Computed values

Crystal & Space group & Case & Functional & Remark & Calculated band-gap energy [eV] & observed \\
\hline
C$_{18}$H$_{10}$O$_{2}$ & P2$_{1}$/c & - & DD-PBE0 & - & 4.4 & - \\
RuCo$_{2}$Ir$_{2}$ZnGa$_{2}$ & P4mm & - & HISS & - & 0.0 & - \\
Ni$_{6}$SiC$_{2}$F$_{6}$ & P$\bar{3}$1m & - & HSE06 & - & 0.6 & - \\
Co$_{3}$Si & P6$_{3}$/mmc & - & HSE06 & - & 0.0 & Co3Si (phase not stated): band gap 0 eV (metallic, no gap) \\
BaSbAs$_{2}$ & C2/m & [010]–[100] shear strain: +4.5% & HSE06 & - & 0.0 & - \\
MnRh$_{2}$Ga & Fm$\bar{3}$m & - & N12-SX & - & 0.0 & - \\
C2H6Zn & P21/c & - & HSE06+D3 & - & 5.6 & - \\
Lu2SiSe & R-3m & - & HSEsol+SOC & - & 0.0 & - \\
C$_{18}$H$_{14}$O$_{2}$S$_{2}$ & P$\bar{1}$ & at 1 GPa & SCC-DFTB+LJ (tight binding) & - & 1.3 & - \\
Ti3VAl2N2 & P3m1 & - & PBEsol+DMFT & - & 0.0 & - \\
TeSe & P1 & +0.5% [100] uniaxial strain & revPBE0 & doubtful: the step to a band edge, which was taken from another method's bands, may not hold here & 1.8 & unstrained Se0.5Te0.5 (alloy, P3121): optical gap 0.75 eV (approximate, nominal composition, optical absorption) \\
C$_{14}$H$_{10}$N$_{4}$O$_{4}$ & P$\bar{1}$ & at 0.5 GPa & r²SCAN+rVV10 & - & 2.8 & - \\
K2LaReN4 & I-4 & - & HSEsol & - & 2.9 & - \\
LaInS$_{2}$ & R$\bar{3}$m & - & evGW0@r²SCAN & - & 2.4 & - \\
Cu2CdSnS3Se & Cc & - & r²SCAN & - & 0.0 & - \\
FeMo4CoAl6 & Amm2 & - & HSE06 & - & 0.0 & - \\